First-principles data

TiN, under uniaxial strain of +1% in the [110] direction | MEAM (force field) | lowest optical phonon at the zone centre (negative if imaginary): 533.8 cm⁻¹
ordered Mg0.4Hg0.2Zn0.4O in R3m, #160 | PW91 | calculated band gap: 0.16 eV
ordered CdSe0.25Te0.75 in P3m1, #156, +1% biaxial strain parallel to (0001) | PBE | mean electron effective mass: 0.04 electron masses
Fe5Ni3 in C222, #21 | EAM (force field) (remark: doubtful: it relaxed to a cell whose proportions differ from the given one's by over 8%) | lowest optical phonon at the zone centre (negative if imaginary): -85.42 cm⁻¹
LiMg2 in P-6m2 | LDA | volume: 20.4 Å³ per atom
Pb2FeTaO6 in P4/mmm, #123, [110], [001] shear strain component = +5.4% | r2SCAN (remark: not the ground state) | net magnetic moment: 0.48 μB per atom
Na2Si2Se5 in Cmcm, #63, -2.25% (100) biaxial strain, out-of-plane dimension fixed | PBEsol | mean distance to the nearest neighbour: 2.404 Å | shortest distance from Na to its first shell of neighbours: 2.917 Å | longest distance from Na to its first shell of neighbours: 3.090 Å
B2 CoAl, +1% (110) biaxial strain, out-of-plane dimension fixed | EAM (force field) (remark: without LO-TO splitting) | highest zone-center phonon frequency: 365 cm⁻¹